{"compound": "HfTiSe3Te", "space_group": "P3m1", "system": "Bi substituting for Te, 1 in 4", "method": "rev-vdW-DF2", "remark": "doubtful: it includes the strain energy of another functional's geometry", "substitution energy E_sub [eV]": 1.29}
{"compound": "ZnNiCoGe", "space_group": "#216", "system": "neutral Zn vacancy defect, 32-atom cell", "method": "GGA-PBEsol", "remark": "doubtful", "total magnetic moment per cell [μ_B]": 5.739}
{"compound": "Ag2Cs3Cl3Br2(100)", "space_group": "#139", "system": "5.1 Å film", "method": "HSE", "ionization potential [eV]": 6.23}
{"compound": "In3Au8La3", "space_group": "#2", "system": "neutral Au vacancy defect (5-fold site), 28-atom cell", "method": "GGA-PBEsol", "N(E) within ~0.4 eV of EF [states/eV per atom]": 0.556}
{"compound": "ZnAu2Pt", "space_group": "#99", "method": "DFT-LDA", "incompressibility [GPa]": 203}
{"compound": "TaFeSi", "space_group": "Pnma", "system": "(100) surface, 6.1 Å film", "method": "GGA-PBEsol", "specific surface energy [J m⁻²]": 3.40}
{"compound": "ZnMg3Si4N8", "space_group": "#5", "method": "r²SCAN", "direction-averaged hole mass mh (harmonic mean) [mₑ]": 1.837, "excess enthalpy over a mechanical mixture of I-42d ZnSiN2 and I-42d MgSiN2 [meV atom⁻¹]": -1.701}
{"compound": "TlF", "system": "(010)-oriented film, about 9 Å thick, with In for the outermost Tl", "method": "rVV10", "CBM depth below vacuum [eV]": 3.43}
{"compound": "ordered Sn0.375Ge0.375Si0.25", "space_group": "#25", "system": "Mn replacing Si (next to 2 Ge and 2 Sn), 1 in 8", "method": "MACE-MPA-0+D3(BJ) (machine-learned potential)", "substitution energy E_sub [eV]": 1.09}
{"compound": "FrICl2", "space_group": "R-3m", "method": "r²SCAN", "direction-averaged hole mass mh (harmonic mean) [mₑ]": 1.584}
{"compound": "AlMn(110)", "space_group": "#221", "system": "14.4 Å film", "method": "r²SCAN", "mean nearest-neighbour distance [Å]": 2.611, "vertical distance between the film's topmost and bottommost nuclei [Å]": 13.30, "minimum distance between any two atoms [Å]": 2.578}
{"compound": "RhCo2Ni3Al6", "space_group": "Amm2", "method": "r²SCAN", "a-axis length [Å]": 2.860, "unit-cell parameter b [Å]": 5.684, "unit cell dimension c [Å]": 17.51}
{"compound": "Pd2Pt8Rh(100)", "space_group": "#12", "system": "20.3 Å film", "method": "HSE", "computed bandgap energy [eV]": 0.00}
{"compound": "SnTi3O8", "space_group": "#3", "method": "vdW-DF2", "computed maximum gap around the Fermi energy [eV]": 2.403, "computed energy separation between the highest filled and lowest empty states [eV]": 2.403}
{"compound": "Ru2WV3", "system": "(010)-oriented film, about 13 Å thick ({110} on the underlying cubic axes), with Co for the outermost Ru", "method": "HSE", "N(E) within ~0.2 eV of EF [states/eV per atom]": 0.371}
{"compound": "La5Sb3Br", "space_group": "#193", "system": "neutral H in an interstitial position, 36-atom cell", "method": "r²SCAN", "N(E) within ~0.4 eV of EF [states/eV per atom]": 0.687}